First-principles data

Within DFT-r2SCAN, the (11-20) surface of MgSnO3 in R3c is found to have an E_vac − E_VBM of 7.04 eV.
Ca₂InSbO₆ in R3 was studied in the RPA on formation and cohesion (on r2SCAN's orbitals) (remark: from fcc In), where its energy of formation from the elements within the RPA equals -2.43 eV atom⁻¹.
Zr₃SnO₈ in P1 was studied in evGW0, where its calculated electronic band gap equals 5.72 eV.
Within DFT-r2SCAN, Li₃TlCl₆ in C2/m is found to have a ρ of 3.31 g/cc, a formation energy with respect to competing phases of 22 meV per atom and an energy of cohesion of 3.03 eV atom⁻¹.
Mo₂FeB₂ in P4/mbm was studied in DFT-r2SCAN, where its ΔEf equals -0.46 eV atom⁻¹.
Within DFT-r2SCAN, Cu2HgGeSe2S2 in Fmm2 is found to have a calculated Eg (direct) of 0.22 eV.
Within G0W0@HSE06, CuVF6 in P-1 is found to have a minimum spin-conserving direct band gap (HSE06+G0W0) of 5.25 eV, a CBM exchange splitting (G0W0, HSE06 starting point) of 0.60 eV, a G0W0 quasiparticle band gap with an HSE06 starting point of 5.25 eV and an exchange splitting of the valence band maximum from G0W0 on top of HSE06 of 1.54 eV.
A (10-1)-oriented surface of BaSeF in C2/m was studied in r2SCAN+rVV10, where its E_surf equals 0.60 J/m^2.